Calculated properties

At the SCAN level, Ta₂CrMn (space group #123) shows a density of states within about 0.2 eV of the Fermi energy of 0.770 states/eV per atom and an average band velocity magnitude at E_F of 3.966 10⁵ m/s. According to HSE12s, SrRhSi₆ (space group #123) (keeping the SrRhAl₆ lattice) (remark: doubtful: a control may not isolate what it is meant to, or may not be quite as described) has a density of states within about 0.2 eV of the Fermi energy of 0.201 states/eV per atom. At the GGA-PBEsol level, B2 CoFe (-2% equibiaxial strain in (111)) shows a density of states within about 0.2 eV of the Fermi energy of 0.805 states/eV per atom, an average band velocity magnitude at E_F of 3.615 10⁵ m/s, an electron spin polarization in an energy window around E_F of -61.32 %, a maximum local spin moment of 2.743 μB, an elastic strain energy of 14.05 meV/atom and a mean in-plane stress (negative in compression) of -10.33 GPa. In experiments on unstrained Fe0.5Co0.5 (B2, Pm-3m), the ordered moment is 3 μB (for Fe, ordered alloy, approximate value, polarised neutron diffraction). According to PBEsol+SOC, Fe₃PdB₂ (space group #42) has a density of states within about 0.2 eV of the Fermi energy of 0.582 states/eV per atom, a maximum local spin moment of 2.299 μB and a maximum absolute local orbital moment of 0.043 μB. According to HSEsol, Ir7Ga (space group Fm-3m) has a density of states within about 0.2 eV of the Fermi energy of 0.724 states/eV per atom. At the LDA level, Ti₂Pd₃Ag (space group #99) (keeping the Hf₂Pd₃Ag lattice) shows a density of states within about 0.2 eV of the Fermi energy of 0.500 states/eV per atom. At the r²SCAN level, RuNiMgGa (space group #216) (keeping the RuNiZnGa lattice) shows a density of states within about 0.2 eV of the Fermi energy of 0.352 states/eV per atom, an average band velocity magnitude at E_F of 6.235 10⁵ m/s, a maximum local spin moment of 0.000 μB, a ħω_p (directional average) of 5.546 eV and an orientation-averaged ρλ product of 10.75 10⁻¹⁶ Ω m². According to rVV10, Hf3SSe2Te3 (space group P3m1) (-4.5% biaxial strain in the (0001) plane, other dimensions held) has a density of states within about 0.2 eV of the Fermi energy of 0.288 states/eV per atom, an elastic strain energy of 44.66 meV/atom and a mean in-plane stress (negative in compression) of -6.112 GPa. According to GGA-PBEsol, CoPt₈ (space group #139) (-0.75% equibiaxial strain in (001)) has a density of states within about 0.2 eV of the Fermi energy of 1.367 states/eV per atom, an electron spin polarization in an energy window around E_F of -33.43 %, a maximum local spin moment of 2.106 μB, an elastic strain energy of 1.491 meV/atom and a mean in-plane stress (negative in compression) of -2.362 GPa. At the GGA-PBEsol level, ZrPd₅As (space group #123) shows a density of states within about 0.2 eV of the Fermi energy of 0.361 states/eV per atom, a Voigt–Reuss–Hill shear modulus of 56.19 GPa, an E_VRH of 152.4 GPa, an elastic stiffness coefficient c11 of 230.8 GPa, an elastic stiffness coefficient c12 of 157.9 GPa and an elastic stiffness coefficient c13 of 145.2 GPa. At the GGA-PBEsol level, β-MoGe₂ (strained +3% in shear between [001] and [100]) shows a density of states within about 0.2 eV of the Fermi energy of 0.239 states/eV per atom, an average band velocity magnitude at E_F of 4.001 10⁵ m/s, an elastic strain energy of 6.422 meV/atom and a stress in shear of 4.658 GPa. At the r²SCAN level, Au2Cu3 (space group I4/mmm) (at 12 GPa) shows a density of states within about 0.2 eV of the Fermi energy of 0.266 states/eV per atom. According to HISS, TiZr₂Zn₃ (space group #123) has a density of states within about 0.2 eV of the Fermi energy of 0.232 states/eV per atom. At the r2SCAN-L level, FrPtF₆ (space group #166) (-1% equibiaxial strain in (0001)) shows a density of states within about 0.2 eV of the Fermi energy of 1.509 states/eV per atom, an elastic strain energy of 0.656 meV/atom and a mean in-plane stress (negative in compression) of -0.245 GPa. According to LAK, Hf₂Ti₃Rh (space group #166) has a density of states within about 0.2 eV of the Fermi energy of 1.314 states/eV per atom. At the LDA level, Y₂LuInO (space group #123) shows a density of states within about 0.2 eV of the Fermi energy of 0.542 states/eV per atom. According to r²SCAN, Ti4PtCu (space group P4/mmm) (on the lattice of Ti4PtAg) has a density of states within about 0.2 eV of the Fermi energy of 0.684 states/eV per atom. At the TM level, Pd₄Ga (space group #65) (keeping the Pd₄Si lattice) shows a density of states within about 0.2 eV of the Fermi energy of 0.526 states/eV per atom. At the r²SCAN level, GeNb₂GaSb₂ (space group #115) shows a density of states within about 0.2 eV of the Fermi energy of 0.324 states/eV per atom. At the r2SCAN+SOC level, La₄Mg₃Ga (space group #166) (uniaxial strain ∥ [11̄00]: +3%) shows a density of states within about 0.2 eV of the Fermi energy of 1.091 states/eV per atom, an elastic strain energy of 4.510 meV/atom and a uniaxial stress (tension positive) of 1.502 GPa. At the GGA-PBEsol level, MnCr2CuN (space group P4/mmm) shows a density of states within about 0.2 eV of the Fermi energy of 1.151 states/eV per atom, an electron spin polarization in an energy window around E_F of -7.75 % and a maximum local spin moment of 1.670 μB. According to r²SCAN, As₂Al₂N₃P (space group #25) has a density of states within about 0.2 eV of the Fermi energy of 0.036 states/eV per atom. At the OFR2 level, SrAg5 (space group F-43m) (at 1 GPa) (remark: doubtful) shows a density of states within about 0.2 eV of the Fermi energy of 0.497 states/eV per atom. According to HISS, Ag₂CdVTe₄ (space group #121) (uniaxial strain ∥ [001]: -1%) (remark: doubtful: it relaxed to a cell whose proportions differ from the given one's by over 8%) has a density of states within about 0.2 eV of the Fermi energy of 0.258 states/eV per atom, an electron spin polarization in an energy window around E_F of 78.20 %, a maximum local spin moment of 2.090 μB, an elastic strain energy of 0.264 meV/atom and a uniaxial stress (tension positive) of -0.231 GPa. According to GGA-PBEsol, NbMo₂C₂ (space group #166) has a density of states within about 0.2 eV of the Fermi energy of 0.508 states/eV per atom, a Voigt–Reuss–Hill shear modulus of 133.3 GPa, an E_VRH of 347.6 GPa, an elastic stiffness coefficient c11 of 531.2 GPa, an elastic stiffness coefficient c12 of 160.4 GPa and an elastic stiffness coefficient c13 of 199.9 GPa. According to GGA-PBEsol, Ta₃Mo (space group #65) has a density of states within about 0.2 eV of the Fermi energy of 1.012 states/eV per atom. According to MS-PBEl, AgSi (space group #71) has a density of states within about 0.2 eV of the Fermi energy of 0.285 states/eV per atom and an average band velocity magnitude at E_F of 7.457 10⁵ m/s. According to HSE, YCoAl₅ (space group #123) has a density of states within about 0.2 eV of the Fermi energy of 0.221 states/eV per atom. According to AM05, AuCd₅ (space group #189) (keeping the AuAg₅ lattice) has a density of states within about 0.2 eV of the Fermi energy of 0.235 states/eV per atom. According to GGA-PBEsol, MoVSe₂Te₂ (space group #156) has a density of states within about 0.2 eV of the Fermi energy of 0.203 states/eV per atom, an electron spin polarization in an energy window around E_F of -50.90 % and a maximum local spin moment of 1.018 μB. According to r²SCAN, YCoAl₂ (space group #63) (uniaxial strain ∥ [100]: +1%) has a density of states within about 0.2 eV of the Fermi energy of 0.725 states/eV per atom, an elastic strain energy of 0.728 meV/atom and a uniaxial stress (tension positive) of 1.230 GPa. According to HSE, Sc2RuIn (space group P4/mmm) (at 1.5 GPa) has a density of states within about 0.2 eV of the Fermi energy of 0.224 states/eV per atom and an average band velocity magnitude at E_F of 7.748 10⁵ m/s.